* SiO2-capped Si0.75Ge0.25(110) pseudomorphically strained to silicon, Si atom (bonded to 1 H at 1.51 Å, 1 O at 1.72 Å and 3 Si at 2.36 to 2.45 Å; bonded to the added H; 0.4 Å into the Si0.75Ge0.25 from the interface) at interstitial H (charge -1; 0.1 Å into the Si0.75Ge0.25 from the interface) in a stack: PBEsol ΔSCF on HSE06 geometries (remark: atoms' shifts narrowly missed their lab check; one small model of the interface; the frozen core made Si's shifts 12% too large in test molecules) core-level Si 2p binding-energy shift (relative to the mean line inside the Si0.75Ge0.25 without the defect) -0.08 eV, initial-state part of the Si 2p shift (relative to the mean line inside the Si0.75Ge0.25 without the defect) -0.48 eV, final-state (screening) part of the Si 2p shift (relative to the mean line inside the Si0.75Ge0.25 without the defect) 0.40 eV
* SiO2-covered 4H-SiC(1-100), Si atom (bonded to 3 C at 1.94 to 1.96 Å; 0.0 Å from the defect's centre; 0.2 Å into the 4H-SiC from the interface) at a Si dangling bond (backed by three C) (charge -1; 0.2 Å into the 4H-SiC from the interface) in a stack: PBEsol ΔSCF on HSE06 geometries (remark: atoms' shifts narrowly missed their lab check; one small model of the interface; the frozen core made Si's shifts 12% too large in test molecules) core-level Si 2p binding-energy shift (relative to the same atom without the defect) -1.83 eV, initial-state part of the Si 2p shift (relative to the same atom without the defect) -1.43 eV, final-state (screening) part of the Si 2p shift (relative to the same atom without the defect) -0.40 eV
* Si4O5N2 on Si(001), Si atom (bonded to 2 O at 1.62 to 1.64 Å and 2 N at 1.70 to 1.78 Å; bonded to the added O; 3.5 Å into the amorphous Si4O5N2 from the interface) at an N dangling bond (backed by two Si) with O in place of the N (charge 0; 3.6 Å into the amorphous Si4O5N2 from the interface) in a stack: r2SCAN ΔSCF on HSE06 geometries (remark: atoms' shifts narrowly missed their lab check; one small model of the interface; the frozen core made Si's shifts 12% too large in test molecules) core-level Si 2p binding-energy shift (relative to the same atom without the defect) 0.37 eV
* SiO2/Si(111), Si atom (bonded to 4 Si at 2.36 to 2.53 Å; 4.2 Å from the defect's centre; 7.1 Å into the Si from the interface) at interstitial H (charge -1; 8.5 Å into the Si from the interface) in a stack: r2SCAN ΔSCF on HSE06 geometries (remark: atoms' shifts narrowly missed their lab check; one small model of the interface; the frozen core made Si's shifts 12% too large in test molecules) core-level Si 2p binding-energy shift (relative to the same atom without the defect) -0.77 eV
* film of HfO2 on SiO2-covered Si(001), Si atom (bonded to 4 O at 1.61 to 1.62 Å; 2.6 Å from the defect's centre; 2.7 Å into the amorphous SiO2 from the Si/SiO2 interface at the channel's lower face) at an O vacancy (charge 0; 2.5 Å into the amorphous SiO2 from the Si/SiO2 interface at the channel's lower face) in a stack: PBEsol ΔSCF on HSE06 geometries (remark: atoms' shifts narrowly missed their lab check; one small model of the interface; atoms move off their sites; the frozen core made Si's shifts 12% too large in test molecules) core-level Si 2p binding-energy shift (relative to the same atom without the defect) -0.36 eV, initial-state part of the Si 2p shift (relative to the same atom without the defect) -0.43 eV, final-state (screening) part of the Si 2p shift (relative to the same atom without the defect) 0.07 eV
* HfO2/SiO2 on Si0.75Ge0.25(001) pseudomorphically strained to Si, Si atom (bonded to 2 Si at 2.31 to 2.35 Å and 1 Ge at 2.40 Å; 2.4 Å from the defect's centre; 1.7 Å into the Si0.75Ge0.25 from the Si0.75Ge0.25/SiO2 interface at the channel's upper face) at a Si vacancy with added 3 H (charge -1; 3.2 Å into the Si0.75Ge0.25 from the Si0.75Ge0.25/SiO2 interface at the channel's upper face) in a stack: PBEsol ΔSCF on HSE06 geometries (remark: atoms' shifts narrowly missed their lab check; one small model of the interface; the alloy is an ordered stand-in; the frozen core made Si's shifts 12% too large in test molecules) core-level Si 2p binding-energy shift (relative to the same atom without the defect) -1.15 eV, initial-state part of the Si 2p shift (relative to the same atom without the defect) -1.12 eV, final-state (screening) part of the Si 2p shift (relative to the same atom without the defect) -0.03 eV